Calculated properties

AM05 predicts that HfNi4Zn2Ge (space group No. 123) has a ΔH_f of -0.4 eV atom⁻¹.
WC predicts that Sc2PtAl4Ge2 (space group I4/mmm) (remark: doubtful: it includes the strain energy of another functional's geometry) has a ΔH_f of -0.7 eV atom⁻¹.
DFT (PBEsol) gives Sr2FeO3H (space group No. 71) (remark: doubtful) a ΔH_f of -2.0 eV atom⁻¹.
TM gives AuBi3O6 (space group No. 10) a ΔH_f of -1.1 eV atom⁻¹.
r2SCAN meta-GGA gives Ti3VO8 (space group C222) a ΔH_f of -3.2 eV atom⁻¹.
r2SCAN meta-GGA predicts that SrMoF6 (space group No. 148) has a ΔH_f of -3.3 eV atom⁻¹.
DFT-LDA gives Ti6In2N (space group No. 123) (remark: doubtful: it includes the strain energy of another functional's geometry) a ΔH_f of -0.7 eV atom⁻¹.
PET-OMAD-S (machine-learned potential) predicts that In4Al3N7 (space group No. 160) has a ΔH_f of -0.4 eV atom⁻¹.
r²SCAN+D3(BJ) gives C54H58Sn2 (space group P-1) (remark: doubtful: it includes the strain energy of another functional's geometry) a ΔH_f of -0.1 eV atom⁻¹.
PET-OMat-S (machine-learned potential) gives V3Mn2Al (space group No. 123) a ΔH_f of -0.2 eV atom⁻¹.
r2SCAN meta-GGA predicts that ScHf3C2Te2 (space group P3m1) has a ΔH_f of -1.0 eV atom⁻¹.
DFT (PBEsol) gives Cr2RuPt (space group No. 47) a ΔH_f of -0.1 eV atom⁻¹.